reaction [Fe(H2O)6]³⁺ + CHN4⁻ ⇌ [Fe(CH2N4)(OH)(H2O)4]²⁺ + H2O in aqueous solution, ligand, in any protonation state: tetrazolate; ωB97M-V/SMD//B3LYP-D4 with no outer waters (remark: this method missed its lab check; the method's mean absolute error on like measurements is 8.1 log units); log10 of the binding constant at 25 °C 13.3; standard Gibbs energy of reaction at 25 °C -76.2 kJ/mol
GaN(10-10), with one NH2 on each top Ga and one H on each top N, reaction N-GaMe2* + H → N-GaMe(CH2)* + H2 (hydrogen abstraction by a radical; following N-H* + GaMe3 → N-GaMe2* + CH4; the grafted Ga is bonded to one N and one NH2 of the surface), 0.99 nm² cell; r2SCAN+rVV10; Bader charge of the reacting C atom at the transition state -0.50 e